DFT results

vanadium tetraphosphide (VP4) (C2/c) was studied in r2SCAN meta-GGA, where its F_vib(50 K) equals 57 meV atom⁻¹, its F_vib(100 K) equals 56 meV atom⁻¹, its F_vib(200 K) equals 48 meV atom⁻¹, its F_vib(298 K) equals 31 meV atom⁻¹, its F_vib(600 K) equals -57 meV atom⁻¹ and its F_vib(1000 K) equals -231 meV atom⁻¹.
Within r²SCAN+rVV10, C2H3O3PPb (R-3) is found to have a F_vib(50 K) of 154 meV atom⁻¹, a F_vib(100 K) of 151 meV atom⁻¹, a F_vib(200 K) of 141 meV atom⁻¹, a F_vib(298 K) of 126 meV atom⁻¹, a F_vib(600 K) of 52 meV atom⁻¹ and a F_vib(1000 K) of -89 meV atom⁻¹.